* HfMn/ZrO₂ interface: r2SCAN with HSE06 band edges (remark: a learned potential made the glass; doubtful) p-type Schottky barrier 4.15 eV
* P-1 Mg2V2O7(010) on C2/c Y2MoO6(110): r2SCAN+rVV10 interface separation energy 0.481 J/m2, minimum atom–atom distance between film and substrate 2.05 Å, interfacial dipole -0.226 eV
* orthorhombic Si₂CN₄(100)/anti-K2NiF4-type Ca₄Bi₂O(001): r2SCAN+rVV10 interface separation energy 0.889 J/m2, minimum atom–atom distance between film and substrate 2.28 Å, interfacial dipole 1.34 eV
* InGaP₂(001) covered by Eu: r²SCAN interfacial energy -2.41 J/m2
* 2D heterostructure antimonene/PbI₂: HSE06 with r2SCAN's spin-orbit shift calculated energy gap of PbI₂ 2.54 eV, calculated energy gap of antimonene 1.47 eV
* Zn2Sn2Sb3N (C2), (100) surface: r²SCAN surface energy 0.42 J/m2
* Pnma SnSe(100) on P-4m2 InGaAs2(100) [zincblende (110)]: r2SCAN+rVV10 with HSE06 band edges band offset VBM(SnSe) − VBM(InGaAs₂) -0.203 eV, band offset CBM(SnSe) − CBM(InGaAs₂) 0.221 eV
* cubic YH₂(111)/orthorhombic GeS(100): r2SCAN+rVV10 (remark: this method failed a lab check: work of separation) interface separation energy 0.848 J/m2
* rhombohedral CaSnF₆(01-12)/TiO₂(101) (I4₁/amd): r2SCAN+rVV10 interface separation energy 0.707 J/m2, minimum atom–atom distance between film and substrate 2.14 Å, interfacial dipole 0.630 eV
* BAs(110) covered by Pb: r²SCAN interfacial energy 1.01 J/m2
* cubic GeTe(100)/cubic BP(110): r2SCAN+rVV10 interface separation energy 1.11 J/m2, minimum atom–atom distance between film and substrate 2.06 Å, interfacial dipole -0.996 eV
* orthorhombic Cu₃Sn(001)/orthorhombic Bi₂TeO₆(110): r2SCAN+rVV10 (remark: this method failed a lab check: work of separation) interface separation energy 1.34 J/m2
* corundum-type Cr₂O₃(01-12)/trigonal SiO₂(10-10) junction: r2SCAN+rVV10 with HSE06 band edges band offset VBM(Cr₂O₃) − VBM(SiO₂) 1.53 eV, band offset CBM(Cr₂O₃) − CBM(SiO₂) -1.79 eV
* cubic TiN(100)/cubic KCl(100) interface: r2SCAN+rVV10 with HSE06 band edges (remark: this method failed a lab check: a barrier's change between two metals on one substrate) n-type Schottky barrier 1.66 eV, p-type Schottky barrier 4.94 eV
* cubic GaP(110)/cubic LaAlO₃(110) junction: r2SCAN+rVV10 with HSE06 band edges band offset VBM(GaP) − VBM(LaAlO₃) 3.40 eV, band offset CBM(GaP) − CBM(LaAlO₃) 0.747 eV
* 1L-GaSe supported on Pb(110): r2SCAN+rVV10 with HSE06 band edges (remark: this method failed a lab check: a barrier's change between two contacts, against spectra) n-type Schottky barrier 0.592 eV, p-type Schottky barrier 2.40 eV